[PET-OMAD-S (machine-learned potential)] trigonal AlCuNi [P3m1], under biaxial strain of +3.6% in the (10-10) plane, other dimensions fixed: E(ε) − E(0) = 29.85 meV atom⁻¹, direction-averaged in-plane stress σip (positive for tension) = 9.993 GPa
[GGA-PBEsol] trigonal Ge₇Si₄Sn [P3m1], +3% (0001) biaxial strain: E(ε) − E(0) = 19.91 meV atom⁻¹, direction-averaged in-plane stress σip (positive for tension) = 4.558 GPa
[r²SCAN] monoclinic AlIn₇N₈ [Pm], +0.5% (001) biaxial strain: E(ε) − E(0) = 0.509 meV atom⁻¹, direction-averaged in-plane stress σip (positive for tension) = 1.328 GPa
[SevenNet-l3i5 (machine-learned potential)] monoclinic O₅SbTa [Pm], -3% (001) biaxial strain (remark: doubtful): E(ε) − E(0) = 29.18 meV atom⁻¹, direction-averaged in-plane stress σip (positive for tension) = -10.33 GPa
[GGA-PBE] rhombohedral GeMg₂O₆Si [R3], [11-20]–[0001] shear strain: +3%: E(ε) − E(0) = 2.291 meV atom⁻¹, shear component of the stress tensor = 2.551 GPa
[PET-MAD-S 1.6 (machine-learned potential)] rhombohedral Pb₂SSe [R-3m], under biaxial strain of +4.5% in the (0001) plane, other dimensions fixed: E(ε) − E(0) = 37.18 meV atom⁻¹, direction-averaged in-plane stress σip (positive for tension) = 4.300 GPa
[CHGNet 0.3.0 (machine-learned potential)] orthorhombic O₄TiV [Pmmm], -1% (001) biaxial strain: E(ε) − E(0) = 2.674 meV atom⁻¹, direction-averaged in-plane stress σip (positive for tension) = -4.216 GPa
[GGA-PBE] orthorhombic GaO₄V [Pmc2₁], under biaxial strain of -3% in the (001) plane, other dimensions fixed: E(ε) − E(0) = 18.75 meV atom⁻¹, direction-averaged in-plane stress σip (positive for tension) = -8.912 GPa
[GGA-PBEsol] trigonal C₄GeSi₃ [P3m1], under biaxial strain of +1.5% in the (0001) plane, other dimensions fixed: E(ε) − E(0) = 8.357 meV atom⁻¹, direction-averaged in-plane stress σip (positive for tension) = 8.153 GPa
[GFN1-xTB (tight binding)] α-Ti [P63/mmc], -2.4% biaxial strain in the (10-10) plane: E(ε) − E(0) = 15.07 meV atom⁻¹, direction-averaged in-plane stress σip (positive for tension) = -6.118 GPa
[SevenNet-l3i5 (machine-learned potential)] tetragonal BaBi₄CaMn₂ [P4mm], -1% (100) biaxial strain (remark: not the ground state): E(ε) − E(0) = 0.940 meV atom⁻¹, direction-averaged in-plane stress σip (positive for tension) = -0.515 GPa
[PET-MAD-S 1.6 (machine-learned potential)] tetragonal InN₄Sc₃ [P4/mmm], uniaxial ε_[100] = +2%, ε⊥ = 0: E(ε) − E(0) = 5.492 meV atom⁻¹, longitudinal stress in uniaxial tension (+) or compression (−) = 7.401 GPa
[LDA] PbSiO3 [Pm-3m], +4.5% shear strain between [001] and [110]: E(ε) − E(0) = 13.96 meV atom⁻¹, shear component of the stress tensor = 10.05 GPa
[SevenNet-0 (machine-learned potential)] monoclinic Mg₂O₃Zn [C2/m], under biaxial strain of -3% in the (001) plane, other dimensions fixed: E(ε) − E(0) = 21.35 meV atom⁻¹, direction-averaged in-plane stress σip (positive for tension) = -12.66 GPa
[GGA-PBEsol] tetragonal CdIn₂Se₄ [I-42m], +2.4% (001) biaxial strain: E(ε) − E(0) = 4.770 meV atom⁻¹, direction-averaged in-plane stress σip (positive for tension) = 1.138 GPa
[GGA-PBE] rhombohedral AlGaO₃ [R-3], +2.4% (10-10) biaxial strain: E(ε) − E(0) = 12.85 meV atom⁻¹, direction-averaged in-plane stress σip (positive for tension) = 8.945 GPa
[GGA-PBE] orthorhombic AsCu₃S₄, +0.8% (001) biaxial strain: E(ε) − E(0) = 0.981 meV atom⁻¹, direction-averaged in-plane stress σip (positive for tension) = 1.163 GPa
[GFN1-xTB (tight binding)] IrCoNi2Si4 [Pm], -1.2% biaxial strain in the (001) plane (remark: doubtful: it relaxed to a cell whose proportions differ from the given one's by over 8%): E(ε) − E(0) = 2.148 meV atom⁻¹, direction-averaged in-plane stress σip (positive for tension) = -2.410 GPa
[GGA-PBEsol] rhombohedral GaInO₃ [R3c], +1.6% (0001) biaxial strain: E(ε) − E(0) = 6.705 meV atom⁻¹, direction-averaged in-plane stress σip (positive for tension) = 6.002 GPa
[r²SCAN+SOC] trigonal CGe₂Si₂Sn [P3m1], +1% (0001) biaxial strain: E(ε) − E(0) = 2.698 meV atom⁻¹, direction-averaged in-plane stress σip (positive for tension) = 2.184 GPa
[rev-vdW-DF2] rock-salt BaSe [Fm-3m], +2.4% biaxial strain in the (001) plane: E(ε) − E(0) = 11.88 meV atom⁻¹, direction-averaged in-plane stress σip (positive for tension) = 2.035 GPa
[PBEsol+D3(BJ)] tetragonal As₃RbZn₄ [P4/mmm], under uniaxial strain of -1.6% in the [110] direction: E(ε) − E(0) = 0.836 meV atom⁻¹, longitudinal stress in uniaxial tension (+) or compression (−) = -0.715 GPa
[PET-OMAD-S+D3(BJ) (machine-learned potential)] monoclinic MoS₂Se₂W [Cm], -0.75% (100) biaxial strain: E(ε) − E(0) = 1.678 meV atom⁻¹, direction-averaged in-plane stress σip (positive for tension) = -2.090 GPa
[PET-OMat-S (machine-learned potential)] rhombohedral CaCrO₆Y₂ [R-3], under biaxial strain of -3% in the (0001) plane, other dimensions fixed: E(ε) − E(0) = 26.78 meV atom⁻¹, direction-averaged in-plane stress σip (positive for tension) = -11.65 GPa
[PET-MAD-S 1.6 (machine-learned potential)] cubic SnTe₂ [Fd-3m], +1.5% (001) biaxial strain: E(ε) − E(0) = 1.502 meV atom⁻¹, direction-averaged in-plane stress σip (positive for tension) = 0.494 GPa
[GFN1-xTB (tight binding)] Si2GeSn [R3m], +1% uniaxial strain along [0001], other dimensions held: E(ε) − E(0) = 1.014 meV atom⁻¹, longitudinal stress in uniaxial tension (+) or compression (−) = 1.319 GPa
[SevenNet-0 (machine-learned potential)] rock-salt CrN, under uniaxial strain of -3% in the [111] direction (remark: not the ground state): E(ε) − E(0) = -2.056 meV atom⁻¹, longitudinal stress in uniaxial tension (+) or compression (−) = 2.398 GPa
[PET-OMat-S (machine-learned potential)] monoclinic Hf₂O₈TiV [C2/m], under biaxial strain of -2.4% in the (001) plane, other dimensions fixed: E(ε) − E(0) = 21.57 meV atom⁻¹, direction-averaged in-plane stress σip (positive for tension) = -12.89 GPa
[PET-OMAD-S+D3(BJ) (machine-learned potential)] monoclinic Nb₂O₅ [P2₁/m], under uniaxial strain of -1.2% in the [100] direction: E(ε) − E(0) = 0.762 meV atom⁻¹, longitudinal stress in uniaxial tension (+) or compression (−) = -1.879 GPa
[PBE+D3(BJ)] hexagonal Ga₂STe [P-6m2], -1.5% (0001) biaxial strain: E(ε) − E(0) = 4.048 meV atom⁻¹, direction-averaged in-plane stress σip (positive for tension) = -1.617 GPa
[GGA-PBEsol] orthorhombic Co₅Pd [Amm2], +3% (001) biaxial strain (remark: doubtful): E(ε) − E(0) = 23.82 meV atom⁻¹
[GGA-PBEsol] 2H delafossite AlAuO₂, -0.5% (0001) biaxial strain: E(ε) − E(0) = 0.807 meV atom⁻¹, direction-averaged in-plane stress σip (positive for tension) = -1.912 GPa, hole effective mass (harmonic mean over directions) = 1.478 mₑ